DFT results

With optB88-vdW//rev-vdW-DF2, we obtain for the reaction Ir(cod)Cp(g) + 69/4 O2(g) → Ir(s) + 13 CO2(g) + 17/2 H2O(g) (cod: 1,5-cyclooctadiene) (remark: this method missed its lab check, putting depositions too far uphill) a reaction energy (electronic) of -72.27 eV, a reaction free energy at 200 °C with each gas at 1 bar of -73.98 eV, a reaction free energy at 300 °C with each gas at 1 bar of -74.42 eV and a reaction free energy at 400 °C with each gas at 1 bar of -74.87 eV.